According to r²SCAN ΔSCF on r²SCAN+rVV10 geometries, a surface Ge atom (bonded to H and 2 Ge, and to F of the adsorbate; 1.4 Å below the adsorbate-free surface's top heavy atom) beside reacted XeF2 (split into Xe (with no bond to the surface), F (on Ge) and F (on Si)) on (100) surface of Si0.5Ge0.5 with each dimer capped by OH at silicon and H at germanium, the groups alternating sides along the row (adsorbate coverage of 0.82 per nm²) (remark: its lab check passed, but had no case like this; one random arrangement of the alloy; a 3p hole stands in for the 3d one; other products may be lower) has a Ge 3d5/2 BE (vs. E_vac of the adsorbate-free surface, one-point calibration to experiment) of 34.47 eV, a germanium 3d5/2 core-electron binding energy shift (ΔCEBE) from the same level in the substrate of 1.15 eV, a Ge 3d5/2 CLS in the initial-state approximation, relative to the substrate peak of 0.65 eV and a final-state (screening) contribution to the Ge 3d5/2 binding energy shift from the substrate line of 0.50 eV.

At the r²SCAN ΔSCF on r²SCAN+rVV10 geometries level, a surface Ge atom (bonded to 3 Ge, and to C of the adsorbate; 0.4 Å below the adsorbate-free surface's top heavy atom) beside intact adsorbed hexafluorobutadiene on p(2×2) asymmetric-dimer reconstruction of clean Ge(100) (adsorbate coverage of 0.78 per nm²) (remark: its lab check passed, but had no case like this; a 3p hole stands in for the 3d one) shows a Ge 3d5/2 BE (vs. E_vac of the adsorbate-free surface, one-point calibration to experiment) of 33.53 eV, a germanium 3d5/2 core-electron binding energy shift (ΔCEBE) from the same level in the substrate of -0.27 eV, a Ge 3d5/2 CLS in the initial-state approximation, relative to the substrate peak of -0.39 eV and a final-state (screening) contribution to the Ge 3d5/2 binding energy shift from the substrate line of 0.12 eV.